Calculated properties

DFT-r2SCAN run on Sr₂PdPt₃Ge₄ in #115 finished: elastic constant C11 = 166 GPa, elastic constant C12 = 58.7 GPa, elastic constant C13 = 94.8 GPa, elastic constant C33 = 148 GPa, elastic constant C44 = 44.8 GPa, elastic constant C66 = 18.3 GPa
DFT-r2SCAN run on B2 ZrPd finished: Zr–Pd nearest-neighbor distance = 2.89 Å
r2SCAN+rVV10 run on K₂CuVS₄ in #70 finished: mean K Bader volume = 21.1 Å3, mean Cu Bader volume = 13.4 Å3, mean V Bader volume = 9.5 Å3, mean S Bader volume = 31.6 Å3
DFT-r2SCAN run on ZnBeSe₂ in #160 finished: Vzz at the Zn nucleus = -0.23 ×10²¹ V/m², EFG asymmetry parameter η at the Zn site = 0.00, abs(CQ) for Zn = 0.667 MHz, max. NQR freq. (Zn) = 0.200 MHz, Vzz at the Be nucleus = -0.066 ×10²¹ V/m², EFG asymmetry parameter η at the Be site = 0.00